First-principles data

ωB97X-D3(BJ) predicts that gaseous PO(OH)⁺ (doublet, cation of: hydroxooxophosphorus) has a zero-point energy of 0.468 eV.

r²SCAN+rVV10 gives Ni lattice-matched in-plane to an Pd(110) substrate a lattice misfit of the film to the substrate, relative to the film's own fcc (110) (positive = film under tensile strain) of 12.2 %.

PBEsol on rescaled r²SCAN geometries predicts that a free-standing 0.24 nm thick (100) film of PtAl (space group P213) (2 atomic layers, both faces Al/Pt-terminated and cut 0.92 Å above the next Al/Pt layer) (remark: not checked against measurements) has a per-atom excess energy E_exc vs. bulk (0 K) of 1.099 eV per atom and an excess energy normalized by the nominal surface area at 0 K of 1.49 J m-2.

r²SCAN+rVV10//rev-vdW-DF2 predicts that SiCl2SiCl3 adsorbed on the Si-terminated (10-11) surface of hexagonal MoSi2 (remark: the same calculation in rev-vdW-DF2 missed its lab check) has a reaction energy to form it from the gases HCl, SiH4 and H2 of -4.98 eV.

DFT (PBEsol) predicts that a single Ni adatom on bare GaN(10-10) (unreacted with the surface) (remark: the same calculation in r2SCAN+rVV10 missed its lab check) has an energy released on adsorbing a free atom from vacuum (positive if exothermic) of 3.27 eV.

RPBE//r²SCAN+rVV10 gives the reaction LaBr3* → La vacancy + LaBr3(g) at a top La atom (originally bonded to 9 F) on (0001) LaF3 surface (1.33 nm² slab cell) (remark: not checked against measurements) an energy required for desorption of the etch product of 2.97 eV.

HISS predicts that one added water molecule (whole or as two hydroxyls) in amorphous In-Ga-Zn oxide (In:Ga:Zn = 5:1:3) (at a site beside a void where it rests at charge 0 as two hydroxyls, with O bonded to Zn at 2.06 Å, In at 2.23 Å, In at 2.24 Å, and O bonded to Zn at 2.08 Å, In at 2.15 Å, In at 2.51 Å) (remark: a learned potential made the glass; not checked against measurements, and a related check on crystals missed; one site in one model) has an energy of two hydroxyls relative to the intact molecule of -0.40 eV.

r²SCAN on r²SCAN+rVV10 geometries predicts that an M-phase (P21/c) Hf0.5Zr0.5O2 (111) film with 5 layers of metal ions and vacuum on both sides (Hf/Zr in alternate layers, double-sided adsorption, 5 H2O per side, cell area 49 Å²) (remark: not checked against measurements) has a ΔE vs. bulk m-phase (P21/c) and free H2O at 0 K of -133.9 meV per cation.